According to r2SCAN meta-GGA, Br₄Cl₄Li₆V (I4/mmm, #139) has a largest spin moment on one atom of 2.652 μB. According to DFT (PBEsol), a neutral V_Ga center (site 1 of 4) in AlGa₂N₃ (P3m1, #156) (periodic cell with 48 atoms) has a largest spin moment on one atom of 0.465 μB. According to r2SCAN meta-GGA, a (11-20) slab of FeMnSSe (R3m, #160) (3.5 Å thick film) has a largest spin moment on one atom of 3.575 μB. According to r2SCAN+rVV10, MnNiTi2O6 (R3) has a largest spin moment on one atom of 3.996 μB. At the DFT (PBEsol) level, a N_O center (site 2 of 2) in O₆Sc₂SnZn (R3, #146) (x_N = 16.7%) (remark: doubtful) shows a largest spin moment on one atom of 0.499 μB. At the DFT (PBE) level, Mn substituting for Cd (site 5 of 6) in Cd3S2Se (P3m1) (1 in 18) shows a largest spin moment on one atom of 4.128 μB. According to DFT (PBE), the (11-20) surface of NiAs2O6 (P-31m) (7.3 Å film) has a largest spin moment on one atom of 1.599 μB. At the DFT-LDA level, a (001) slab of perovskite yttrium chromite (5.2 Å thick film) (remark: not the ground state) shows a largest spin moment on one atom of 2.877 μB. At the DFT (PBEsol) level, a (11-20) slab of FeNi (P-6m2, #187) (8.6 Å thick film) shows a largest spin moment on one atom of 2.952 μB. Measurements on YNiO3 (phase not stated) find an ordered moment of 1.4 μB (for Ni, Ni2+ site, expanded octahedra, neutron diffraction). According to PBE+U, orthorhombic yttrium nickelate has a largest spin moment on one atom of 1.201 μB. According to revPBE, CaMnF4 (I4/mcm) has a largest spin moment on one atom of 4.678 μB. According to rev-vdW-DF2, a two-dimensional crystal of Ag₂Cl₆Re (R-3, #148) (1-layer) has a largest spin moment on one atom of 2.291 μB.